First-principles data

RPBE//r2SCAN+rVV10 predicts that the reaction Hf(HCOO)3* + F* + HCOOH(g) → Hf(HCOO)4* + HF(g) at a top Hf atom (originally bonded to 6 F; already out on the surface, 6.3 Å from its lattice site) on fluorinated monoclinic HfO2(-111), with 18.3 F per nm² (in a rebuilt form of the surface, 1.31 nm² cell) (remark: not checked against measurements; includes a rearrangement of the surface; the last uptake includes an O atom's return to its site; the surface has many rebuilt forms, and lower ones may exist; the surface is metastable, as it has a lower form) has a reaction energy for uptake of the ligand of -0.42 eV.